Calculated properties

Formula & Symmetry & Functional & Remark & Relative energy E_rel (reference: P-6m2 structure) [meV atom⁻¹] \\
\hline
TaS2 & Pa-3 & OFR2 & doubtful: it includes the strain energy of another functional's geometry & 434.4 \\
ordered Hf0.5Zr0.5N & R-3m, no. 166 & PET-MAD-S 1.6 (machine-learned potential) & - & -1.74 \\